DFT results

Crystal; Space group; System; Method; Remark; Result
CH3CH(CH3)NCCH2 adsorbed on the Si-terminated NiSi2(111) surface; -; -; r²SCAN+rVV10//rev-vdW-DF2; the same calculation in rev-vdW-DF2 missed its lab check; "binding energy to the surface (negative if bound) -2.48 eV; formation energy (gas-phase references: CH4, NH3, H2) 4.42 eV"
reaction 13 AlH(CH3)2(g) + TiF4(g) → Al3Ti(s) + 6 Al(CH3)3(g) + 4 Al(CH3)2F(g) + 13/2 H2(g); -; -; optB88-vdW//rev-vdW-DF2; this method missed its lab check, putting depositions too far uphill; "electronic energy change of the reaction, ΔE -6.97 eV; Gibbs free energy of reaction at 200 °C and 1 bar partial pressure of each gas -6.94 eV; Gibbs free energy of reaction at 300 °C and 1 bar partial pressure of each gas -7.00 eV; Gibbs free energy of reaction at 400 °C and 1 bar partial pressure of each gas -7.06 eV"
tetragonal Nb4N3; No. 139; vacancy-assisted Co migration, on Nb's site, paired with a vacancy of Nb; RPBE on r²SCAN geometries; not checked against measurements; Eb(solute–vacancy), with Eb > 0 for attraction 0.11 eV
Al(CH3CH(CH2)CH3)(CH2CHCH2) adspecies on the (110) surface of Al/Ir-terminated IrAl; -; -; rev-vdW-DF2; -; "q_ads (Bader) 0.44 e; adsorbate-induced work function change, one adsorbate per 1.02 nm² -0.65 eV; maximum harmonic vibrational wavenumber of the adsorbate 3065 1/cm"
wurtzite AlN; -; N-vacancy-assisted migration of N-site S, path: the lowest for long-range travel within one plane, charge +2; r²SCAN; "the pair may not be bound; a rival form or path lies close; a doubtful electronic state; not checked against measurements"; "lowest eigenvalue of the saddle-point elastic dipole tensor relative to the orientation-averaged ground state (positive for lattice expansion) -5.7 eV; middle eigenvalue of ΔP = P_saddle − ⟨P_ground state⟩, with ⟨ ⟩ the average over orientations (positive for lattice expansion) 2.5 eV; largest eigenvalue of ΔPij = Pij(saddle) − ⟨Pij(ground state)⟩ averaged over orientations (positive for lattice expansion) 12.9 eV"
CHCHCCO(a) → C2H2(a) + CCO(a) on the copper (111) surface; -; -; harmonic transition-state theory on RPBE//rev-vdW-DF2; -; "log10(kf/s⁻¹) at 200 °C -0.3; log10(kf/s⁻¹) at 300 °C 2.0; log10(kf/s⁻¹) at 400 °C 3.6; 300 °C reverse rate constant per site at unit coverages, log10(k/s⁻¹) 3.3"
cubic Ge; No. 227; under a constant hydrostatic pressure of 8 GPa, in tension along [100], other stresses relaxed, stress and strain counted from the hydrostatic state; r²SCAN; -; "tensile stress (true) at 1% extension 1.18 GPa; tensile stress (true) at 2.5% extension 2.99 GPa; tensile stress (true) at 5% extension 6.06 GPa; tensile stress (true) at 7.5% extension 9.28 GPa; tensile stress (true) at 10% extension 12.3 GPa; tensile stress (true) at 12.5% extension 15.2 GPa"
the gas-phase dissociative ionization e⁻ + GeOI → GeO + I⁺ + 2 e⁻; -; -; PBE0-D3(BJ)//ωB97X-D3(BJ); not checked against measurements; thermochemical reaction threshold ΔE(0 K) 10.94 eV
hexagonal MoP; No. 187; WC-type structure, in tension along [10-10], other stresses relaxed; r²SCAN; -; "shortest Mo–P bond length at peak stress among bonds present in the unstrained crystal 2.48 Å; longest Mo-P distance at maximum stress among pairs that are neighbours in the undeformed lattice 2.62 Å"
monoclinic InGaZnO4; No. 10; Al-Zn pair (Al_Ga–Zn_Ga), Ga and Zn ordered in rows, charge 0, spin 1/2, about Cs symmetry, nucleus: In with 6 O at 2.15 to 2.27 Å, 3.12 Å from the atom with the most spin; DD-PBE0 on HSE06 geometries; -; "NQCC of ¹¹⁵In 197 MHz; Voronoi spin population of the atom -0.003 electrons"
monoclinic ZrO2; -; Al at the Zr position (Al_Zr), charge 0, spin 1/2, about C1 symmetry, nucleus: O with 3 Zr at 2.03 to 2.18 Å, 2.98 Å from the atom with the most spin; HSE; a lower, rearranged state exists; "¹⁷O isotropic hyperfine coupling constant -3.24 MHz; anisotropic ¹⁷O hyperfine coupling constant b (A∥ = a + 2b) -3.53 MHz; ¹⁷O nuclear quadrupole coupling e²Qq/h -0.92 MHz; asymmetry of the EFG tensor 0.60; Voronoi spin population of the atom 0.019 electrons; site-projected net spin of s character (PAW sphere) 0.001 electrons"
tetragonal Y5Al3C4; No. 127; r2SCAN structure; LAK + Boltzmann transport with a constant relaxation time; the same calculation in r2SCAN missed its lab check on Hall coefficients for a constant mean free path; "normal Hall coefficient at 295 K (low field along a, negative for n-type conduction) -5.89 ×10⁻¹⁰ m³/C; weak-field ordinary Hall constant at 295 K for a c-axis field (positive if hole-like) -19.2 ×10⁻¹⁰ m³/C; ordinary Hall effect (OHE) coefficient averaged over orientations at 295 K (weak field, negative for electrons) -10.3 ×10⁻¹⁰ m³/C"